When Br in place of one Mo atom 2.3 Å below the stepped Mo(321) surface is calculated with RPBE on rescaled rev-vdW-DF2 geometries (remark: the same calculation in rev-vdW-DF2 missed its lab check on pure metals), the E_sub (Br from HBr(g) − ½H₂(g), Mo to Mo(s)) is 4.43 eV and the impurity segregation energy, E(this site) − E(same site type 4.0 Å deep) is 0.20 eV.
We ran scalar-relativistic r2SCAN on an isolated neutral Ta–Pt atom pair (lowest state found, impact parameter b = 0, vs. E_cm) (remark: not checked against measurements; lacks spin-orbit coupling, which matters here) and found that its r_min(E = 1 eV) is 1.754 Å, its r_min(E = 3 eV) is 1.709 Å, its r_min(E = 10 eV) is 1.601 Å, its r_min(E = 30 eV) is 1.438 Å and its r_min(E = 100 eV) is 1.212 Å.
We ran HSE06 on r2SCAN+rVV10 geometries on wurtzite-structure GaN with 33.3% of its cation sites occupied by Sb (stress-free, Ga₃₂Sb₁₆N₄₈ SQS supercell, one configuration) (remark: this method missed its lab check) and found that its computed band-gap energy (counting any defect levels) is 1.2 eV.
When the gas-phase ion-pair formation e⁻ + TiMeCl → TiMe⁺ + Cl⁻ + e⁻ is calculated with PBE0-D3(BJ)//ωB97X-D3(BJ) (remark: not checked against measurements), the thermochemical threshold at 0 K is 7.79 eV.
We ran r2SCAN on Sn_N at the (111) intrinsic stacking fault in gallium nitride in F-43m (charge state -1) (remark: not checked against measurements) and found that its dopant segregation energy at the site closest to the fault plane, taken from the side of the polar fault with the lower dopant energy, negative values meaning segregation is favored is 0.227 eV and its dopant segregation energy at the most favorable site near the fault, taken from the side of the polar fault with the lower dopant energy, negative values meaning segregation is favored is 0.095 eV.
We ran HSE06 on r2SCAN geometries on a Ga atom (bonded to 4 O; 1.97 Å from the defect) at an O vacancy (charge 0; the missing O was bonded to 2 In, 1 Ga and 1 Zn; nearest metals Ga at 2.0 Å, Zn at 2.5 Å, In at 2.6 Å, In at 2.9 Å and Zn at 3.3 Å) in low-density amorphous InGaZnO₄ (4.75 g/cm³) (remark: such values missed their lab check; a learned potential made the glass) and found that its C_Q (e²qQ/h) of ⁷¹Ga is 21.4 MHz.
We ran transition-state theory on ωB97M-V//r2SCAN+rVV10 on the reaction N-H* + IMe → N* and (IMe·H)* (IMe = 1,3-dimethylimidazol-2-ylidene) on non-crystalline Si₃N₄ with 4.3 surface NH₂ and 4.3 surface NH per square nanometer (surface cell area 1.16 nm², p = 10 Pa) (remark: r2SCAN+rVV10 missed its lab check on sticking probabilities; its edge-sharing tetrahedra may be unusually reactive; one patch of a glass that a learned potential made; the product can fall back, so it assumes a further step that takes 1 s; the slab has a lower form) and found that its log10 of the net turnover frequency in s⁻¹ at 150 °C, neglecting competing reactions is -8.2, its log10 of the net turnover frequency in s⁻¹ at 250 °C, neglecting competing reactions is -9.3, its log10 of the net turnover frequency in s⁻¹ at 350 °C, neglecting competing reactions is -10.0 and its log10 of the net turnover frequency in s⁻¹ at 450 °C, neglecting competing reactions is -10.5.
We ran HSE06 ΔSCF on r2SCAN+rVV10 geometries on an O atom (in C5H7O2; bonded to C, and to Al of the surface; O-C 1.37 Å, O-surface Al 1.75 Å) of reacted acetylacetone (enol) (split into C5H7O2 (on Al and N) and H (on N)) on bare AlN(10-10) (coverage 1.08 per nm²) (remark: not checked against measurements; other products may be lower) and found that its O 1s binding energy shift relative to O bonded to C in gas-phase acetylacetone is -1.36 eV.
When the transition state of the gas-phase addition VOCl3 + HCl → V(OH)Cl4 (singlet path) is calculated with ωB97X-D3(BJ), the d(H–Cl) of the breaking bond is 1.70 Å, the Mayer bond order for the H-Cl bond being cleaved is 0.34, the V-Cl distance (forming bond) is 2.57 Å, the BO_Mayer(V–Cl) of the forming bond is 0.67, the H-O distance (forming bond) is 1.11 Å and the BO_Mayer(H–O) of the forming bond is 0.57.
When a pseudomorphic Rh overlayer on Fe(110) (1 atomic layer) is calculated with r2SCAN+rVV10, the work function, φ is 5.04 eV, the d_min(first layer–Fe_sub) is 2.53 Å, the Bader charge per atom in the first layer is -0.25 e, the layer-resolved Hirshfeld spin moment per atom of the top layer, absolute value is 1.02 μ_B and the d-band centre of the outermost atomic layer, referenced to the Fermi energy is -2.21 eV.
We ran r2SCAN molecular dynamics on the recoil ejection of F from the surface of initially adsorbate-free TiN(100) slab with F added at an areal density of 11.2 nm⁻² (one trajectory with 6.43 eV imparted along the outward normal to the topmost atom, F, held to the surface by 1 F-Ti bond, 0.71 nm² surface cell at 0 K) and found that its peak retarding force on the recoiling fluorine atom is 4.24 eV/Å, its displacement of F along the outward surface normal at the maximum restoring force is 0.45 Å, its exit angle relative to the surface normal as the fluorine breaks free is 0 degrees, its parallel kinetic energy E_∥ of F on clearing the surface is 0.00 eV, its slab kinetic energy at the moment of F escape is 0.13 eV and its maximum substrate atom displacement at the moment of F escape is 0.23 Å.
When the reaction Al(CH3)ClI* → Al(CH3)I* + Cl* on Al-terminated θ-CuAl2(001) is calculated with rev-vdW-DF2 (remark: this method puts whole depositions too far uphill), the Δ_rE for separately adsorbed species is 0.13 eV.
We ran r2SCAN+rVV10 on the reaction O-H* + SiH3(NSi2H6) → O-SiH3* + disilazane on methylated amorphous SiO₂ as a model for SiOCH, with 2.8 Si–CH₃ nm⁻² and 1.4 OH nm⁻² (1.45 nm² supercell) (remark: one patch of a glass that a learned potential made; the slab may have a lower form) and found that its newly formed Si-O bond length in the product is 1.64 Å.
We ran transition-state theory on rev-vdW-DF2//r2SCAN+rVV10 on the reaction [C2H5O]* + Mo(PhEt)2 → [C2H5O]Mo(PhEt)* + PhEt (Mo(PhEt)2 = bis(ethylbenzene)molybdenum) at a full inhibitor layer of ethanol (bound by EtOH + OH* → C2H5O* + H2O; 5.4 per nm²) on non-crystalline Al₂O₃ with 7.2 surface OH groups per square nanometer (surface cell area 1.11 nm², p = 10 Pa) (remark: not checked against measurements; an unconfirmed saddle; crowded by its periodic images; one patch of a glass that a learned potential made; the separated products may be too high; the slab has a lower form; with estimated vibrations) and found that its log10 of the net turnover frequency in s⁻¹ at 150 °C, neglecting competing reactions is -29.8, its log10 of the net turnover frequency in s⁻¹ at 250 °C, neglecting competing reactions is -24.6 and its log10 of the net turnover frequency in s⁻¹ at 350 °C, neglecting competing reactions is -21.0.
When the reaction Si-N + HF → Si-F + H-N of one molecule with one Si-N bond in amorphous SiBCN with 8% H (modelled as Si28B24N54C8H10) (at one 1.74 Å bond picked as typical, with the attacked Si bonded to 4 N, and the leaving N to 1 B and 2 Si at angles of 116° and 121° to the bond) is calculated with transition-state theory on r2SCAN+rVV10 (remark: not checked against measurements; the glass is a bond-switching model; other bonds change too; this glass's gap and easiest reactions may be those of defects; may be several orders of magnitude too high; the attacked bond doesn't fully break; no tunnelling or back reaction), the log10 of the reaction rate constant k in s⁻¹ at 25 °C, starting from the molecular precursor state beside the bond is 2.0 and the log10 of the rate in s⁻¹, normalized per bond, at the equilibrium gas loading for 1 bar and 25 °C is -7.3.
We ran LAK on r2SCAN geometries on an O atom (bonded to 1 In and 3 Zn; 2.67 Å from the defect) at an O vacancy holding one H (charge +1; as H on metal; the missing O was bonded to 2 In and 2 Zn; nearest metals In at 1.9 Å, Zn at 1.9 Å, In at 2.4 Å, Zn at 2.4 Å and Zn at 3.7 Å) in amorphous In-Ga-Zn oxide (In:Ga:Zn = 2:1:3) (remark: such values missed their lab check; a learned potential made the glass) and found that its C_Q(¹⁷O) is -1.67 MHz.
We ran B2GP-PLYP-D3(BJ)//ωB97X-D3(BJ) on the gas-phase dissociative electron attachment e⁻ + CH2FBr → CHFBr⁻ + H (remark: not checked against measurements) and found that its thermochemical threshold at 0 K is 2.86 eV.
We ran RPBE on hexagonal Laves phase ReBe₂ (remark: not checked against measurements) and found that its (ħω_p,a)² is 25.8 eV² and its ħ²ω_p² (Drude, E ∥ c) is 38.8 eV².
We ran PBE0-D3(BJ) on gaseous GeF4(py) (py: pyridine) and found that its dipole moment is 8.78 D, its E(HOMO) is -8.92 eV, its computed H-L gap is 6.57 eV, its zero-point vibrational correction is 266.8 kJ/mol, its S°_298 is 439 J/(mol K) and its harmonic wavenumber of the strongest infrared band is 728 cm-1.
We ran r2SCAN+rVV10 on one Ni atom on free-standing monolayer h-BN with a single B vacancy, at 4% biaxial tension (at the transition state for passing through) and found that its distance from the sheet's mid-plane is 0.00 Å, its net atomic charge of Ni from Bader analysis is 1.15 e, its Hirshfeld magnetic moment of Ni is 1.81 μ_B, its total magnetisation is 3 μ_B, its nearest-neighbor Ni–N distance is 1.75 Å and its E_def(sheet) is 0.30 eV.
When SiCl4 adsorbed on Ge(100)-(2×1), with one Cl on each dimer atom (coverage 0.78 per nm², intact) is calculated with r2SCAN+rVV10, the surface preparation energy (distortion to the adsorption geometry) is 0.00 eV, the E(adsorbate in adsorbed geometry) − E(relaxed free adsorbate) is 0.00 eV, the interaction energy between the distorted adsorbate and distorted surface is -0.27 eV, the non-local dispersion part of the adsorption energy is -0.21 eV, the change in zero-point vibrational energy on adsorption is 0.01 eV and the harmonic wavenumber of the highest-frequency adsorbate mode is 614 cm-1.
When a Hf atom (in Br2HHfO; bonded to O and 2 Br, and to 3 O of the surface) of the adsorbed product of the step O-HfBr3* + H2O → O-HfBr2(OH)* + HBr (earlier: HfBr4 binds at O-H and loses Br as HBr) on hydroxylated monoclinic HfO2(-111), with 2.3 terminal OH and 2.3 bridging OH per nm² (coverage 0.76 per nm²) is calculated with PBEsol ΔSCF on r2SCAN+rVV10 geometries (remark: its lab check passed, but had no case like this; the product may have lower forms; less sure for a transition metal in a compound), the ΔE_B(Hf 4f7/2) relative to the substrate line is 0.42 eV.
When the Cr(001)/P4mm-BaTiO₃(001)/Cr(001) junction in short circuit (16 cation planes thick, ending in TiO2 below and BaO above, bcc Cr strained to fit the film, single domain, polarized away from the top interface, reached by spontaneous reversal from the opposite polarity) is calculated with PBEsol on r2SCAN+rVV10 geometries (remark: the same calculation in HSE06 missed its lab check; carriers spilled into the film in r2SCAN+rVV10, so barriers and fields reflect a pinned band edge, not the interface), the φ_Bn at the interface where P points from the electrode into the film is -0.52 eV, the electron injection barrier at the electrode to which the polarization points is 0.01 eV, the φ_Bp at the interface where P points from the electrode into the film is 2.35 eV and the hole Schottky barrier height with polarization pointing toward the interface is 1.82 eV.
We ran PBEsol on the band of the wag of SiH2 bonded to C and Cl (one mode per cell) at the reacting site after the step SiH2Cl2(g) → SiH2Cl* + Cl* (at the two atoms of one dimer (bare Si and bare C)) on otherwise H-covered Si(001)-2×1 (2.4 nm² cell) (remark: the product may have lower forms) and found that its harmonic frequency is 833 cm-1.
We ran r2SCAN ΔSCF on HSE06 geometries on an O atom (bonded to 2 Si at 1.60 to 1.66 Å with an angle of 150°; 3.7 Å from the defect's centre; 0.9 Å into the amorphous SiO2 from the interface) at a Si dangling bond (backed by three Si, a centre of the Pb family) (charge -1; 0.3 Å into the Si from the interface) in a stack of SiO2 on Si(111) (remark: atoms' shifts narrowly missed their lab check; one small model of the interface) and found that its O 1s core-level shift relative to the same atom in the defect-free structure is -0.42 eV.
We ran r2SCAN+rVV10 with HSE06 band edges on I on Te's site in α-As2Te3 in C2/m (on the 4i site with 3 As neighbours at a mean 2.82 Å) (remark: a lower state may be missing; spin-orbit coupling matters here, and is left out; this method missed its lab check) and found that its ε(+1/−1) − E_v is 0.43 eV and its E_c − ε(+1/−1) is 0.33 eV.
When polar orthorhombic Hf₀.₅Zr₀.₅O₂ (space group 29) with cation-site Ba at 3.12% and compensating O vacancies on 1.56% of the O sublattice (single-domain (111) epitaxial film at +3% in-plane biaxial strain, single Zr₁₆Hf₁₅BaO₆₃ SQS, 1 ∥ long axis, 3 ∥ polarization defined relative to the fluorite phase) is calculated with r2SCAN (remark: not checked against measurements), the C11 is 76 GPa, the C22 is 307 GPa, the C33 is 305 GPa, the C23 is 68 GPa, the C13 is -22 GPa and the C12 is 6 GPa.
When one Mn atom on free-standing monolayer 1H-MoSe2 with a vacancy of one Mo and all its six Se neighbours is calculated with r2SCAN+rVV10 (remark: this method missed its lab check; the empty opening is metastable), the penetration transition-state energy vs. free atom is -4.50 eV, the E_TS for penetration vs. bulk Mn is -1.04 eV and the transition-state energy for passing through the sheet, relative to an adatom on the pristine sheet is -3.61 eV.
We ran r2SCAN+rVV10 on one H2O molecule in non-crystalline HfAl₂O₅ (most favorable site in one cell, center to nearest glass atom 0.94 Å before insertion, shortest contact after insertion 1.38 Å for H–O, no thermal motion) (remark: a learned potential made the glass; bonds of the glass change; for the intact gas, which may also react with the glass; counted from a lower form of the glass) and found that its harmonic wavenumber ν̃ of the 7th highest guest mode in a rigid glass matrix is 460 cm-1, its harmonic wavenumber ν̃ of the 8th highest guest mode in a rigid glass matrix is 340 cm-1 and its harmonic wavenumber ν̃ of the 9th highest guest mode in a rigid glass matrix is 310 cm-1.
When polar orthorhombic ZrO₂ (space group 29) with a cation-site Ce fraction of 6.25% (zero stress, single Zr₃₀Ce₂O₆₄ SQS, lowest-energy unconstrained switching path found, 32 f.u. reversed) is calculated with r2SCAN+rVV10, the average volume per cation in the transition-state structure is 34.40 Å³ and the computed band-gap energy (at the transition state) is 2.6 eV.
We ran PBEsol (partly with r2SCAN force constants) + T-matrix and Boltzmann transport on an arsenic substitutional on indium (As_In) in zinc-blende indium phosphide (1 × 10²⁰ neutral defects per cubic centimeter) (remark: the same calculation in r2SCAN missed its lab check; from a small supercell, whose images affect the defect strongly) and found that its average inverse phonon lifetime due to defects at 0.5 THz is 0.66 ns⁻¹, its average inverse phonon lifetime due to defects at 1 THz is 24 ns⁻¹, its average inverse phonon lifetime due to defects at 1.5 THz is 110 ns⁻¹, its average inverse phonon lifetime due to defects at 2 THz is 51 ns⁻¹ and its average inverse phonon lifetime due to defects at 3 THz is 16 ns⁻¹.
We ran ωB97M-V//ωB97X-D3(BJ) on gaseous RhMeF⁺ (cation of: fluoro(methyl)rhodium) and found that its ground-state spin multiplicity (2S + 1) is 3.